First-principles data

FGaS, atomically thin sheet; DFT (r2SCAN) (remark: doubtful); CBM depth below vacuum 3.3 eV
CuScSe2SnTe (010) surface (Cmcm), 13.4 Å slab; hybrid DFT (HSE06); CBM depth below vacuum 3.8 eV
NaORb (100) surface (P4/nmm), 4.0 Å slab; hybrid DFT (HSE06); CBM depth below vacuum 0.9 eV
S2Se3TeZr3 (Cm), atomically thin sheet, 2L; DFT (r2SCAN); CBM depth below vacuum 5.2 eV
AlGaNP (11-20) surface (P3m1), 5.2 Å slab; HSE06+D3(BJ); CBM depth below vacuum 4.0 eV
As2BCs3 (110) surface (C2/c), 13.5 Å slab; hybrid DFT (HSE06); CBM depth below vacuum 1.1 eV
SiP (R3m), sheet, 1 layer; HSE12; CBM depth below vacuum 4.2 eV
HfPt2S2Se4 (C2/m), atomically thin sheet, 2L; rev-vdW-DF2; CBM depth below vacuum 4.7 eV
PdSrTe3Zr (010) surface (P21/m), 4.1 Å slab; hybrid DFT (HSE06); CBM depth below vacuum 3.8 eV
RbK5P2 (P3m1), (11-20) surface, 14.1 Å film; r2SCAN+D3(BJ)-ATM; CBM depth below vacuum 1.9 eV
Ag2BaGeS4 (100) surface (I222), 10.0 Å slab; hybrid DFT (HSE06) (remark: doubtful: a label or description may not fit the structure that was computed); CBM depth below vacuum 3.7 eV
CsIO6Pd (11-20) surface (P312), 10.3 Å slab; hybrid DFT (HSE06); CBM depth below vacuum 5.0 eV
Cs2Se (010) surface (Fdd2), 19.2 Å slab; PBEsol+D3(BJ); CBM depth below vacuum 0.9 eV
AuLa2OP2 (110) surface (C2/m), 11.9 Å slab; vdW-DF-C09; CBM depth below vacuum 2.3 eV
alpha-cristobalite GeO2 (P41212), (100) surface, 7.5 Å film; DFT (r2SCAN); CBM depth below vacuum 4.4 eV
Pt3TeS2Se3 (Cm), sheet, 2 layers; DFT (LDA) (remark: doubtful); CBM depth below vacuum 4.5 eV
AgC2Li (11-20) surface (P-6m2), 5.6 Å slab; DFT (PBEsol); CBM depth below vacuum 4.1 eV
ScBiSb2Se6, neutral Se vacancy (site 6 of 6) in a sheet, 20-atom cell; mTASK (remark: doubtful); CBM depth below vacuum 3.9 eV
Al2Se3 (P3m1), atomically thin sheet, number of layers: 1; r2SCAN+D3(BJ) (remark: doubtful); CBM depth below vacuum 5.0 eV
MgBeZn2O4 (I-42m), (100) surface, 4.4 Å film; DFT (r2SCAN); CBM depth below vacuum 5.0 eV
N2Sc4Se3 (010) surface (C2/m), 5.5 Å slab; hybrid DFT (HSE06); CBM depth below vacuum 3.2 eV
Br3CsIn (010) surface (P-1), 7.5 Å slab; HISS; CBM depth below vacuum 2.4 eV
Pb3Se2SnTe2 (010) surface (Cm), 4.4 Å slab; HISS; CBM depth below vacuum 3.4 eV
Hg4ZnS5 (I-4m2), (100) surface, 8.1 Å film; HSE12; CBM depth below vacuum 4.2 eV
BaS4Sr3 (110) surface (P4/mmm), 9.1 Å slab; hybrid DFT (HSE06); CBM depth below vacuum 1.6 eV
S2Sb (C2/m), atomically thin sheet, number of layers: 1; r2SCAN+D3(BJ); CBM depth below vacuum 3.8 eV
AlN2Sc (100) surface (P4/nmm), 12.3 Å slab; DFT (r2SCAN); CBM depth below vacuum 2.9 eV
Al5As3P2 (100) surface (C2), 17.7 Å slab; vdW-DF-cx; CBM depth below vacuum 4.6 eV
Ag2ZnSiO4 (I-4), (100) surface, 4.9 Å film; DFT (LDA); CBM depth below vacuum 4.1 eV
CdS2Se2Zn3 (010) surface (Cm), 7.9 Å slab; SOGGA; CBM depth below vacuum 3.9 eV
LiSbO3 (R-3c), (11-20) surface, 5.2 Å film; DFT (r2SCAN); CBM depth below vacuum 5.3 eV
Cu2F6La (010) surface (C2/m), 8.1 Å slab; DFT (PBEsol); CBM depth below vacuum 5.0 eV